Calculated properties

PET-MAD-S 1.6 (machine-learned potential) run on AsRuTe in #14, (001) surface plane, 8.8 Å thick film finished: surface energy = 1.05 J/m²
PET-MAD-S 1.6 (machine-learned potential) run on AlCl5Y4 in #12, (010) surface plane, 5.6 Å thick film finished: surface energy = 0.85 J/m²
r2SCAN+SOC run on BaFLaS2 in #129, (100) surface plane, 8.3 Å thick film finished: surface energy = 0.71 J/m²
SCAN+rVV10 run on AuLaO in #166, (11-20) surface plane, 6.1 Å thick film (remark: doubtful: it includes the strain energy of another functional's geometry) finished: surface energy = 0.90 J/m²
DFT-r2SCAN run on In3Ru in #62, (100) surface plane, 3.6 Å thick film finished: surface energy = 0.83 J/m²
SOGGA run on BiGaSe3 in #11, (110) surface plane, 13.9 Å thick film (remark: doubtful: it includes the strain energy of another functional's geometry) finished: surface energy = 0.26 J/m²
r2SCAN+D3(BJ)-ATM run on Au3SbSn2 in #15, (110) surface plane, 13.1 Å thick film (remark: doubtful: it includes the strain energy of another functional's geometry) finished: surface energy = 0.82 J/m²
DFT-PBEsol run on AuPd3Sb8 in #148, (0001) surface plane, 3.8 Å thick film finished: surface energy = 0.53 J/m²